First-principles data

Calculations on W on Zn's site in zinc-blende ZnS in F-43m with r2SCAN (remark: this charge state isn't settled) yield a net atomic charge of W from Bader analysis, defect charge state +1 of 1.41 e.